Computed values

tetragonal MoGeO4 in I41md; DFT (LDA); D(E) averaged from about 0.4 eV below to about 0.4 eV above E_F 0.450 states/eV per atom; spin polarization around the Fermi energy -3.63 %; max. atomic spin moment m_s 0.960 μ_B
tetragonal Mg2In9Sn in P4/mmm, neutral In vacancy (V_In) (site 4 of 4), 24-atom supercell; DFT (LDA); D(E) averaged from about 0.4 eV below to about 0.4 eV above E_F 0.458 states/eV per atom
orthorhombic Ta6W5Ru in Immm, neutral W vacancy (V_W) (site 1 of 3), 24-atom supercell; DFT-HSE06; D(E) averaged from about 0.4 eV below to about 0.4 eV above E_F 0.569 states/eV per atom
orthorhombic LaRhGe2 in Cmcm, neutral La vacancy (V_La), 32-atom supercell; DFT-PBEsol; D(E) averaged from about 0.4 eV below to about 0.4 eV above E_F 0.552 states/eV per atom